{"compound": "YbAuZn", "space_group": "No. 62", "method": "r2SCAN", "mean Bader charge on ytterbium atoms [e]": 1.42, "mean Bader charge on gold atoms [e]": -1.43, "mean Bader charge on zinc atoms [e]": 0.00}
{"compound": "CaGdAgF6", "space_group": "No. 174", "method": "r2SCAN", "m_e* in the ab plane [mₑ]": 0.72, "electron m* (∥ c) [mₑ]": 0.75}
{"compound": "Rb2TiSe3", "space_group": "No. 63", "method": "r2SCAN+rVV10", "E_above_hull [meV/atom]": 0.0, "cohesive energy per atom [eV per atom]": 3.91, "crystal density [g cm⁻³]": 4.01}
{"compound": "hP16-WB3", "method": "r2SCAN", "DOS at the Fermi level [per eV per atom]": 0.062}
{"compound": "Sc6C2ON2", "space_group": "C2/m", "method": "r2SCAN", "Sc–O nearest-neighbor distance [Å]": 2.17, "Sc–C nearest-neighbor distance [Å]": 2.22, "Sc–N nearest-neighbor distance [Å]": 2.24}
{"compound": "LiY2Ir", "space_group": "Fm-3m", "method": "r2SCAN", "Re(ε) at 633 nm": 0.11, "dielectric loss factor ε″ at 633 nm wavelength": 11}
{"compound": "CaCdAsH", "space_group": "No. 166", "method": "HSE06", "calculated direct gap E_g^dir [eV]": 1.93, "calculated band-gap energy (incl. SOC) [eV]": 1.56}
{"compound": "CsWBr6", "space_group": "C2/c", "method": "r2SCAN+U+rVV10 shifted to the HSE06 gap", "long-wavelength refractive index": 2.37, "high-frequency dielectric constant": 5.61, "refractive index at a wavelength of 589 nm": 2.29, "long-wavelength birefringence": 0.131, "optical birefringence at 589 nm": 0.460, "E_onset (direct absorption, α = 1/μm) [eV]": 1.32}
{"compound": "MgPd14Ga", "space_group": "No. 123", "method": "r2SCAN", "mean atoms-in-molecules (AIM) basin volume for Mg [Å3]": 5.2, "mean atoms-in-molecules (AIM) basin volume for Pd [Å3]": 15.8, "mean atoms-in-molecules (AIM) basin volume for Ga [Å3]": 11.7}
{"compound": "Fr2KAs", "space_group": "No. 194", "method": "r2SCAN+rVV10 shifted to the HSE06 gap", "calculated absorption onset energy minus bandgap [eV]": 0.36, "E_onset (direct absorption, α = 10/μm) [eV]": 1.59, "coefficient of direct absorption for 589 nm light [per μm]": 24, "ideal solar cell efficiency η (thickness L = 0.5 μm, direct absorption) [%]": 4.6}
{"compound": "Ta4Pd3Te16", "space_group": "C2/m", "method": "r2SCAN+rVV10", "mean Bader charge on palladium atoms [e]": -0.24, "mean Bader charge on tantalum atoms [e]": 1.40, "mean Bader charge on tellurium atoms [e]": -0.30}
{"compound": "FrAl2F7", "space_group": "P2/m", "method": "r2SCAN+SOC", "SOC-induced valence-band spin splitting [meV]": 0.00, "α (VB spin splitting) [eV Å]": 0.00, "spin-splitting energy ΔE (CB) [meV]": 0.00, "spin-splitting parameter α of the conduction band [eV Å]": 0.00}
{"compound": "Zn3InGaO6", "space_group": "No. 160", "method": "GW (G0W0@r2SCAN)", "Z factor at the valence band edge": 0.76, "Z_CBM": 0.83}
{"compound": "BaNi(SO4)2", "space_group": "No. 12", "method": "r2SCAN+U shifted to the HSE06 gap", "refractive index n at 9° from [100] (λ = 589 nm)": 1.64, "refractive index for 589 nm light polarised parallel to the b-axis": 1.66, "principal refractive index at 589 nm (axis nearly normal to the ab plane)": 1.68}
{"compound": "Eu3AuO6", "space_group": "P-1", "method": "r2SCAN", "C45 [GPa]": 5.8, "C46 [GPa]": -4.3, "C56 [GPa]": -6.4}
{"compound": "Rb2K2Hg2O", "space_group": "No. 12", "method": "r2SCAN", "free-carrier plasma frequency [eV]": 2.03, "root-mean-square Fermi velocity [×10⁵ m/s]": 4.55, "bulk resistivity × electron mean free path [×10⁻¹⁶ Ω m²]": 57.0, "smallest intraband plasma frequency [eV]": 0.84, "maximum plasma energy ħω_p [eV]": 3.18, "figure of merit ρλ along the optimal transport axis [×10⁻¹⁶ Ω m²]": 24.4}
{"compound": "YZrBi", "space_group": "No. 139", "method": "r2SCAN+rVV10", "net magnetization [μ_B/atom]": 0.00}
{"compound": "Fr4Tl5As", "space_group": "No. 79", "method": "r2SCAN", "thallium 6s occupation number per atom": 1.6, "Tl 6s-band center vs. VBM (occupied states) [eV]": -5.67, "thallium 6p occupation number per atom": 1.9, "Tl 6p-band center vs. VBM (occupied states) [eV]": -1.75, "arsenic 4s occupation number per atom": 1.7, "As 4s-band center vs. VBM (occupied states) [eV]": -10.11}
{"compound": "KLi3Ca4Cl12", "space_group": "No. 204", "method": "r2SCAN+rVV10", "mean atoms-in-molecules (AIM) basin volume for K [Å3]": 23.0, "mean atoms-in-molecules (AIM) basin volume for Li [Å3]": 4.4, "mean atoms-in-molecules (AIM) basin volume for Ca [Å3]": 12.8, "mean atoms-in-molecules (AIM) basin volume for Cl [Å3]": 34.2}
{"compound": "Ru2VGe", "space_group": "No. 123", "method": "r2SCAN", "germanium 4p occupation number per atom": 2.7, "centre of gravity of the occupied Ge 4p states with respect to the Fermi energy [eV]": -4.97}
{"compound": "CsKWF6", "space_group": "P-31c", "method": "r2SCAN+U", "net magnetization [μ_B/atom]": 0.22}
{"compound": "BaAu4Ge3", "space_group": "No. 123", "method": "r2SCAN", "mean Bader charge on barium atoms [e]": 1.33, "mean Bader charge on gold atoms [e]": -0.48, "mean Bader charge on germanium atoms [e]": 0.20}
{"compound": "Mg4MoPt15", "space_group": "No. 123", "method": "r2SCAN", "net magnetization [μ_B/atom]": 0.00}
{"compound": "AgAs3S5", "space_group": "No. 12", "method": "r2SCAN", "m_h at 2° to [100] [mₑ]": 0.42, "b-axis hole mass m_h,b [mₑ]": 0.57, "valence-band hole effective mass at an angle of 2° to the reciprocal axis c* [mₑ]": 1.4}